DFT results

r²SCAN run on B2 ScCu (space group Pm-3m, #221) finished: real part of the dielectric function at 633 nm = -2.8, imaginary part of the dielectric function at 633 nm = 7.0
r²SCAN run on tetragonal Ca₂Ni₃ZnAs₄ (space group P-4m2, #115) finished: real part of the dielectric function at 633 nm = -0.04, imaginary part of the dielectric function at 633 nm = 6.5